1. BrF2 (P1, No. 1): r2SCAN+rVV10 V/N 19 A^3/atom
2. Ac3NpO6Cl3 (P6_3/m, No. 176): DFT (r2SCAN) V/N 18 A^3/atom